Calculated properties

| crystal | case | method | remark | result |
|---|---|---|---|---|
| gaseous NiOF | name: fluorooxonickel | ωB97M-V//ωB97X-D3(BJ) | - | multiplicity of the electronic ground state 4 |
| gaseous WI2⁻ | anion of: tungsten diiodide | ωB97M-V//ωB97X-D3(BJ) | - | multiplicity of the electronic ground state 6 |
| gaseous IrBr4 | name: iridium tetrabromide | ωB97M-V//ωB97X-D3(BJ) | a ground state's spin is unsure | multiplicity of the electronic ground state 2 |
| gaseous SO2 | name: sulfur dioxide | ωB97M-V//ωB97X-D3(BJ) | - | multiplicity of the electronic ground state 1 |
| gaseous GeMe(NMe2) | name: (dimethylamido)(methyl)germanium | ωB97M-V//ωB97X-D3(BJ) | - | multiplicity of the electronic ground state 1 |
| gaseous Si(NMe2)(OH) | name: (dimethylamido)(hydroxo)silicon | ωB97M-V//ωB97X-D3(BJ) | - | multiplicity of the electronic ground state 1 |
| gaseous CH2NH2⁻ | anion of: aminomethyl radical | ωB97M-V//ωB97X-D3(BJ) | the ion is at best metastable | multiplicity of the electronic ground state 1 |
| gaseous CoMe(CO)2 | name: dicarbonyl(methyl)cobalt | ωB97M-V//ωB97X-D3(BJ) | - | multiplicity of the electronic ground state 3 |
| gaseous MoCl3(NMe2)2 | - | ωB97M-V//PBE0-D3(BJ) | - | ground-state spin multiplicity (2S+1) 2 |
| gaseous AlH2(PH3)⁻ | anion of: dihydrido(phosphine)aluminium | ωB97M-V//ωB97X-D3(BJ) | - | multiplicity of the electronic ground state 1 |
| gaseous WH5 | - | ωB97M-V//PBE0-D3(BJ) | - | ground-state spin multiplicity (2S+1) 2 |
| gaseous RhO2⁺ | cation of: rhodium dioxide | ωB97M-V//ωB97X-D3(BJ) | spin-contaminated | multiplicity of the electronic ground state 1 |
| gaseous RhI(CO)3 | name: tricarbonyliodorhodium | ωB97M-V//ωB97X-D3(BJ) | - | multiplicity of the electronic ground state 1 |
| gaseous ZrMe(OMe)⁻ | anion of: methoxo(methyl)zirconium | ωB97M-V//ωB97X-D3(BJ) | - | multiplicity of the electronic ground state 2 |
| gaseous CoCl2(py)⁻ | anion of: dichloro(pyridine)cobalt | ωB97M-V//ωB97X-D3(BJ) | - | multiplicity of the electronic ground state 3 |
| gaseous SbCl2⁻ | anion of: antimony dichloride | ωB97M-V//ωB97X-D3(BJ) | a ground state's spin is unsure | multiplicity of the electronic ground state 1 |
| gaseous Pd(dmae)2 | dmae: 2-dimethylaminoethoxo | ωB97M-V//PBE0-D3(BJ) | - | ground-state spin multiplicity (2S+1) 1 |
| gaseous Ir(O2CH)3⁻ | anion of: tris(formato)iridium | ωB97M-V//ωB97X-D3(BJ) | - | multiplicity of the electronic ground state 2 |
| gaseous MoH(OH)Cl3 | - | ωB97M-V//ωB97X-D3(BJ) | - | ground-state spin multiplicity (2S+1) 2 |
| gaseous NiHBr⁻ | anion of: bromohydridonickel | ωB97M-V//ωB97X-D3(BJ) | - | multiplicity of the electronic ground state 2 |
| gaseous Nb(NtBu)Br⁺ | cation of: bromo(tert-butylimido)niobium | ωB97M-V//ωB97X-D3(BJ) | - | multiplicity of the electronic ground state 2 |
| gaseous Ir(EtCp) | - | ωB97M-V//ωB97X-D3(BJ) | - | ground-state spin multiplicity (2S+1) 3 |
| gaseous RuF2(NH2) | name: amidodifluororuthenium | ωB97M-V//ωB97X-D3(BJ) | a ground state's spin is unsure | multiplicity of the electronic ground state 2 |
| gaseous RhCp | - | ωB97M-V//ωB97X-D3(BJ) | - | ground-state spin multiplicity (2S+1) 3 |